1. amorphous In-Zn oxide (In:Zn = 1:1), In atom (bonded to 5 O; 2.76 Å from the defect) at interstitial H (charge -1; as H on metal; nearest metals In at 1.7 Å, In at 1.9 Å, In at 2.7 Å, In at 2.8 Å and In at 3.4 Å): LAK on r²SCAN geometries (remark: such values missed their lab check, which had only other elements; a learned potential made the glass; usually not the lowest form at this charge) C_Q(¹¹⁵In) -136 MHz
2. amorphous form of InGaZnO4, In atom (bonded to 5 O; 2.87 Å from the defect) at interstitial H (charge +1; as a hydroxyl; nearest metals Ga at 2.5 Å, In at 2.6 Å, In at 2.7 Å, In at 2.9 Å and Ga at 2.9 Å): HSE06 on r²SCAN geometries (remark: such values missed their lab check, which had only other elements; a learned potential made the glass; includes a lasting rearrangement of the glass) C_Q(¹¹⁵In) -218 MHz
3. amorphous In-Ga-O with In:Ga = 1:1, In atom (bonded to 6 O; 3.79 Å from the defect) at an O vacancy holding two H (charge +2; as one H on metal and a hydroxyl; the missing O was bonded to 2 In and 1 Ga; nearest metals Ga at 1.9 Å, In at 2.3 Å, In at 2.3 Å, Ga at 3.6 Å and In at 3.7 Å): HSE06 on r²SCAN geometries (remark: such values missed their lab check, which had only other elements; a learned potential made the glass) C_Q(¹¹⁵In) -273 MHz
4. amorphous oxide with a metal composition of In:Ga:Zn = 1:2:1, In atom (bonded to 6 O at 2.14 to 2.41 Å), defect-free quenched configuration #2: HSE06 on r²SCAN geometries (remark: such values missed their lab check, which had only other elements; a learned potential made the glass) C_Q(¹¹⁵In) 222 MHz
5. amorphous oxide with a metal composition of In:Ga:Zn = 2:1:2, In atom (bonded to 5 O at 2.07 to 2.26 Å), defect-free quenched configuration #2: LAK on r²SCAN geometries (remark: such values missed their lab check, which had only other elements; a learned potential made the glass) C_Q(¹¹⁵In) -222 MHz
6. amorphous In-Ga-Zn oxide (In:Ga:Zn = 4:1:1), In atom (bonded to 6 O; 2.85 Å from the defect) at interstitial H (charge -1; as a hydroxyl; nearest metals In at 2.4 Å, Zn at 2.5 Å, In at 2.5 Å, In at 2.8 Å and In at 2.9 Å): LAK on r²SCAN geometries (remark: such values missed their lab check, which had only other elements; a learned potential made the glass; metals trap two of the electrons, and in HSE06 such forms are almost never as stable as charge +1; includes a lasting rearrangement of the glass) C_Q(¹¹⁵In) -254 MHz
7. amorphous In-Ga oxide (In:Ga = 1:2), In atom (bonded to 6 O; 3.96 Å from the defect) at interstitial H (charge -1; as H on metal; nearest metals Ga at 1.8 Å, In at 1.9 Å, In at 2.7 Å, Ga at 2.9 Å and Ga at 3.4 Å): LAK on r²SCAN geometries (remark: such values missed their lab check, which had only other elements; a learned potential made the glass; usually not the lowest form at this charge; the sign means little, as η is near 1) C_Q(¹¹⁵In) 188 MHz
8. amorphous oxide with a metal composition of In:Ga:Zn = 3:2:1, In atom (bonded to 5 O; 3.88 Å from the defect) at interstitial H (charge -1; as a hydroxyl; nearest metals Ga at 2.3 Å, Zn at 2.5 Å, Ga at 2.6 Å, In at 2.8 Å and In at 2.8 Å): HSE06 on r²SCAN geometries (remark: such values missed their lab check, which had only other elements; a learned potential made the glass; metals trap two of the electrons, and in HSE06 such forms are almost never as stable as charge +1; includes a lasting rearrangement of the glass) C_Q(¹¹⁵In) 174 MHz